DFT results

bare Ru(0001), (1,3-cyclohexadiene)(methylcyclopentadienyl)iridium adsorbed, 1.01 nm² cell by r2SCAN+rVV10 (remark: crowded by its periodic images; the adsorbed molecule has a nearly broken bond) => shortest iridium–ruthenium distance, from the molecule to the surface 2.46 Å, shortest carbon–ruthenium distance, from the molecule to the surface 2.14 Å, adsorption-induced elongation of the molecule's longest-stretched Ir-C bond 65 %, q_Bader of the adsorbed molecule -0.85 e